First-principles data

Crystal	Symmetry	Theory	Result
K2Ag2HfS4	C222	r²SCAN+rVV10	nearest-neighbour Hf–S distance 2.40 Å; nearest-neighbour Ag–S distance 2.56 Å; nearest-neighbour K–S distance 3.38 Å
triclinic AuV$_2$O$_6$	P$\bar{1}$, No. 2	r²SCAN+U	nearest-neighbour V–O distance 1.67 Å; nearest-neighbour Au–O distance 2.06 Å